We ran HSE06 on Mn(Ga)–O(N) in GaN (charge +1, spin 2, about Cs symmetry, nucleus: Ga with 4 N at 1.93 to 1.95 Å, 3.23 Å from the atom with the most spin, mean of 2 alike) (remark: the isotropic part lacks core polarization) and found that its principal ⁶⁹Ga hyperfine value (smallest in size) is 13.8 MHz, its principal ⁶⁹Ga hyperfine value (middle in size) is 14.6 MHz and its principal ⁶⁹Ga hyperfine value (largest in size) is 17.6 MHz.
When Ca on Ga's site next to interstitial H in β-Ga2O3 (space group C2/m) (charge +1, spin 1/2, on the Ga site with 6 O at a mean 2.00 Å, about C1 symmetry, nucleus: Ga with 4 O at 1.80 to 1.90 Å, 1.9 Å from the atom with the most spin) is calculated with HSE06 (remark: the isotropic part lacks core polarization), the principal ⁶⁹Ga hyperfine value (smallest in size) is -68.4 MHz, the principal ⁶⁹Ga hyperfine value (middle in size) is -73.1 MHz and the principal ⁶⁹Ga hyperfine value (largest in size) is -75.4 MHz.
We ran HSE06 on V(O) in InGaZnO4 (space group P2/m) (Ga and Zn ordered in rows, charge +1, spin 1/2, on the O site with 3 In and 1 Zn at a mean 2.12 Å, about Cs symmetry, nucleus: Ga with 5 O at 1.86 to 2.13 Å, 3.59 Å from the atom with the most spin, mean of 2 alike) (remark: this charge is never the stable one; the isotropic part lacks core polarization) and found that its principal ⁶⁹Ga hyperfine value (smallest in size) is 48.8 MHz, its principal ⁶⁹Ga hyperfine value (middle in size) is 49.1 MHz and its principal ⁶⁹Ga hyperfine value (largest in size) is 53.1 MHz.